Within r2SCAN+D3(BJ), trigonal MoTiSe2Te2 (P3m1, #156) is found to have a formation energy of -0.71 eV per atom.
Within PBE+D3(BJ), trigonal Bi8Se3Te (P3m1, #156) is found to have a formation energy of -0.15 eV per atom.